First-principles data

CoGa₂La₅ [No. 55] / PBEsol+DMFT at 600 K with a fixed double counting, paramagnetic / charge gap of the paramagnetic DMFT solution: 0.0 eV / DMFT mass renormalization: 1.03 / linear specific-heat coefficient γ (DMFT, per f.u.): 13.4 mJ/(mol K²) / instantaneous local moment (DFT+DMFT): 1.42 μB / DMFT local moment m_loc on long timescales: 0.09 μB
GaMn₃Ti₂ [No. 194], double counting: fixed, bands: pbesol, kelvin: 600 / PBEsol+DMFT at 600 K with a fixed double counting, paramagnetic / charge gap of the paramagnetic DMFT solution: 0.0 eV / DMFT mass renormalization: 2.25 / linear specific-heat coefficient γ (DMFT, per f.u.): 28.9 mJ/(mol K²) / maximum persistent local moment μ_loc (one Cartesian component, paramagnetic DMFT): 1.14 μB / maximum instantaneous local moment along a single axis (DMFT): 2.39 μB
MgCo2P2 [I4/mmm], double counting: fixed, bands: pbesol, kelvin: 600 / PBEsol+DMFT at 600 K with a fixed double counting, paramagnetic / charge gap of the paramagnetic DMFT solution: 0.0 eV / DMFT mass renormalization: 1.36 / linear specific-heat coefficient γ (DMFT, per f.u.): 7.7 mJ/(mol K²) / maximum persistent local moment μ_loc (one Cartesian component, paramagnetic DMFT): 0.19 μB / maximum instantaneous local moment along a single axis (DMFT): 1.34 μB
Mn₂Nb Laves phase, double counting: fixed, bands: r2scan, kelvin: 600 / r2SCAN+DMFT at 600 K with a fixed double counting, paramagnetic / charge gap of the paramagnetic DMFT solution: 0.0 eV / maximum persistent local moment μ_loc (one Cartesian component, paramagnetic DMFT): 0.86 μB / maximum instantaneous local moment along a single axis (DMFT): 2.22 μB
B₄MnW₂ [No. 71], double counting: fixed, bands: r2scan, kelvin: 600 / r2SCAN+DMFT at 600 K with a fixed double counting, paramagnetic / charge gap of the paramagnetic DMFT solution: 0.0 eV / DMFT local moment m_loc on long timescales: 1.54 μB / instantaneous local moment (DFT+DMFT): 2.4 μB
La2Pd17 [R-3m], double counting: fixed, bands: pbesol, kelvin: 600 / PBEsol+DMFT at 600 K with a fixed double counting, paramagnetic / charge gap of the paramagnetic DMFT solution: 0.0 eV / DMFT mass renormalization: 1.10 / linear specific-heat coefficient γ (DMFT, per f.u.): 60.3 mJ/(mol K²) / maximum persistent local moment μ_loc (one Cartesian component, paramagnetic DMFT): 0.10 μB / maximum instantaneous local moment along a single axis (DMFT): 0.74 μB
Fe₅Ni₅Si₆ [No. 38], double counting: fixed, bands: r2scan, kelvin: 600 / r2SCAN+DMFT at 600 K with a fixed double counting, paramagnetic / charge gap of the paramagnetic DMFT solution: 0.0 eV / maximum persistent local moment μ_loc (one Cartesian component, paramagnetic DMFT): 0.80 μB / maximum instantaneous local moment along a single axis (DMFT): 1.85 μB
AuCu₂Pd₆ [No. 136] / PBEsol+DMFT at 600 K with a fixed double counting, paramagnetic / charge gap of the paramagnetic DMFT solution: 0.0 eV / DMFT mass renormalization: 1.11 / linear specific-heat coefficient γ (DMFT, per f.u.): 17.4 mJ/(mol K²) / maximum instantaneous local moment along a single axis (DMFT): 0.66 μB / maximum persistent local moment μ_loc (one Cartesian component, paramagnetic DMFT): 0.08 μB